formula & space group & system & method & remark & result & measured \\
\hline
RbNaZnS2 & C2/c & - & MS1 & doubtful: it includes the strain energy of another functional's geometry & formation enthalpy -1.09 eV per atom & - \\
YZrAs(100) slab & P4/nmm & 10.2 Å film & MS0 & - & electronic DOS in a window of about ±0.2 eV centered on the Fermi energy 0.963 states/eV per atom & - \\
Nb$_3$Al$_2$C & P4$_1$32 & carbon-site phosphorus ($\mathrm{P_{C}}$), 1 in 4 & r2SCAN & - & lattice constant a 7.183 Å; doped-site bond distance d$_{avg}$, averaged over the 6 nearest neighbours 2.410 Å; relative change in volume per atom 3.901 % & - \\
PtZn$_3$ & I4/mmm & - & r2SCAN+SOC & - & electronic DOS in a window of about ±0.2 eV centered on the Fermi energy 0.215 states/eV per atom; mean Fermi speed 9.820 10⁵ m/s & - \\
Y$_3$GaO & Cmcm & - & r2SCAN & - & bulk modulus B$_0$ 83 GPa & - \\
stishovite (SiO$_2$) & - & (100)-oriented surface, 6.3 Å film & HSE06@PBE & - & ionization potential 10.08 eV & SiO2 (amorphous): ionisation energy = 9.4 eV \\
Ca$_3$YPt$_4$ & I4/mmm & neutral calcium monovacancy ($\mathrm{V_{Ca}}$) (8-fold site), 32-atom cell, from the pure elements & PET-OMat-S (machine-learned potential) & - & defect formation energy 3.08 eV & - \\
LiCaGaF6 & P312 & neutral O interstitial, 27-atom cell & TASK & - & calculated widest band gap in the vicinity of the Fermi level 5.475 eV; calculated HOMO-LUMO gap 5.475 eV & - \\